Simulation summary

Calculations on ordered Cu₄Sn₀.₅Ge₀.₅ in P422, #89 with HSE06 (remark: doubtful: the cell and its end members may not have kept one structure) yield an energy relative to the composition-weighted average of Cu₄Ge and Cu₄Sn in their P4/nbm forms of 17.34 meV atom⁻¹.